{"formula": "Hf₃Ti₃Ge₂Si", "sg": "P6̄2m", "case": "(101̄0) slab, 12.1 Å film", "xc": "hybrid DFT (HSE06)", "mean density of states in a window of roughly ±0.2 eV centred on E_F [states/eV per atom]": 0.549}
{"formula": "Ba₃Ag₅", "sg": "Cmcm", "case": "(110) slab, 8.9 Å film", "xc": "DFT-PBEsol", "mean density of states in a window of roughly ±0.2 eV centred on E_F [states/eV per atom]": 0.574}
{"formula": "In3Al5PAs7", "sg": "Cm", "case": "Ge substituting for Al (site 2 of 5), 1 in 15", "xc": "DFT (r2SCAN)", "computed gap between the highest occupied and lowest unoccupied levels [eV]": 0.000}
{"formula": "Ba2PdZn3Ga4", "sg": "P-4m2", "case": "neutral Ga vacancy (site 2 of 3), 30-atom cell", "xc": "DFT-PBEsol", "mean density of states in a window of roughly ±0.4 eV centred on E_F [states/eV per atom]": 0.520}
{"formula": "BaSiF6", "sg": "Fm-3m", "case": "(110) surface, 6.0 Å film", "xc": "DFT (r2SCAN)", "VBM depth below vacuum [eV]": 8.2}
{"formula": "Ba₆As₄BiSb", "sg": "P31m", "xc": "DFT (r2SCAN)", "m_e* [m_e]": 0.29}
{"formula": "YScPd2", "sg": "Fm-3m", "case": "(110) surface, 4.8 Å film", "xc": "DFT-PBEsol", "computed band-gap energy [eV]": 0.0}
{"formula": "CaLaN₄", "sg": "C2", "case": "neutral vacant lanthanum site (Va_La), 24-atom cell, from the pure elements", "xc": "DFT (LDA)", "remark": "doubtful: it includes the strain energy of another functional's geometry", "formation enthalpy [eV]": 4.7}